First-principles data

Ta2VSe2S4 (space group Cm)
functional: r2SCAN+rVV10
calculated lowest direct bandgap: 0.59 eV
calculated E_g (with SOC): 0.46 eV

RbPuBrCl3 (space group C2/m)
functional: r2SCAN+U
occupation n_4p per Rb atom: 6.0
DOS-weighted average of E − E_VBM over occupied Rb 4p states: -10.06 eV
occupation n_6d per Pu atom: 1.8
occupation n_5f per Pu atom: 5.2
DOS-weighted average of E − E_VBM over occupied Pu 5f states: -0.62 eV
occupation n_4p per Br atom: 5.4

SrNiP2O7 (space group P21/c)
functional: r2SCAN+U shifted to the HSE06 gap
static refractive index n(0): 1.66
clamped-ion dielectric permittivity ε(∞): 2.74
optical constant n at 589 nm: 1.67
static electronic birefringence: 0.009
birefringence at a wavelength of 589 nm: 0.009
Abbe number V_d: 67

Mg3ZnO4 (space group R-3m)
functional: r2SCAN shifted to the HSE06 gap
static refractive index n(0): 1.77
clamped-ion dielectric permittivity ε(∞): 3.12
optical constant n at 589 nm: 1.79
static electronic birefringence: 0.003
birefringence at a wavelength of 589 nm: 0.003
Abbe number V_d: 56

Fe₆CoPt (space group #123)
functional: r2SCAN
logarithmic derivative of the magnetic moment with respect to volume: 0.41
modulus of hydrostatic compression: 199 GPa

CaGaF₅ (space group #15)
functional: r2SCAN
average volume per atom: 14.0 Å³ per atom

Ca₄P₂Te (space group #227)
functional: r2SCAN+rVV10
ratio of bulk to shear moduli (K/G): 4.31
longitudinal speed of sound: 4.51 km s⁻¹
speed of sound (transverse waves): 1.90 km s⁻¹
mean sound velocity v_m: 2.14 km s⁻¹
Debye characteristic temperature: 199 K
theoretical minimum κ_L: 0.45 W/(m K)

Ra₂Ag₅CmS₆ (space group #12)
functional: r2SCAN
Ra-site V_zz: -4.98 ×10²¹ V/m²
EFG asymmetry parameter η at the Ra site: 1